Calculated properties

- AgBa$_{2}$FO$_{2}$ [No. 166]: r2SCAN+rVV10 (remark: doubtful) hole mass (harmonic mean over directions) 2.930 m_e
- GaInSTe [No. 6]: PBEsol hole mass (harmonic mean over directions) 0.662 m_e, shear modulus (Hill average) 17.19 GPa, Young's modulus (Hill average) 42.41 GPa, Poisson's ratio (Hill average) 0.234, longitudinal speed of sound in a polycrystal 2.988 km/s
- Ga$_{2}$N$_{5}$Sc$_{3}$ [No. 12]: PBEsol hole mass (harmonic mean over directions) 0.453 m_e, shear modulus (Hill average) 132.2 GPa, Young's modulus (Hill average) 328.4 GPa, Poisson's ratio (Hill average) 0.242, longitudinal speed of sound in a polycrystal 8.444 km/s
- Cs$_{3}$Rb$_{5}$S$_{4}$ [No. 6]: HLE16 (remark: doubtful) hole mass (harmonic mean over directions) 3.474 m_e
- BiGaSe [No. 11]: LDA hole mass (harmonic mean over directions) 0.104 m_e
- C$_{5}$Si$_{4}$Sn [No. 82]: r2SCAN hole mass (harmonic mean over directions) 0.466 m_e
- BaSnSeO6 [P312]: AM05 (remark: doubtful) hole mass (harmonic mean over directions) 6.281 m_e
- As$_{3}$Mg$_{2}$PPb$_{2}$ [No. 5]: MGGAC hole mass (harmonic mean over directions) 0.224 m_e
- Cd$_{2}$SeTe$_{3}$Zn$_{2}$ [No. 8]: r2SCAN+D4 hole mass (harmonic mean over directions) 0.228 m_e
- MgSe$_{4}$Tl$_{2}$ [No. 166]: r2SCAN+D3(BJ) (remark: doubtful: the gap is so narrow that the bands may be inverted) hole mass (harmonic mean over directions) 1.146 m_e
- BiCsKS$_{4}$Sc [No. 10]: WC hole mass (harmonic mean over directions) 0.804 m_e
- CsN$_{2}$P [No. 227]: N12-SX (remark: doubtful) hole mass (harmonic mean over directions) 0.694 m_e
- Ag$_{2}$Cs$_{2}$S$_{4}$Ti [No. 21]: PBEsol hole mass (harmonic mean over directions) 0.819 m_e, shear modulus (Hill average) 16.23 GPa, Young's modulus (Hill average) 40.90 GPa, Poisson's ratio (Hill average) 0.260, longitudinal speed of sound in a polycrystal 3.322 km/s
- Ba$_{4}$SSe$_{3}$ [No. 47]: r2SCAN hole mass (harmonic mean over directions) 0.554 m_e
- CCs$_{2}$N$_{2}$ [No. 12]: SCAN+rVV10 hole mass (harmonic mean over directions) 1.835 m_e
- MgO$_{4}$Y$_{2}$ [No. 64]: optB88-vdW (remark: doubtful) hole mass (harmonic mean over directions) 1.800 m_e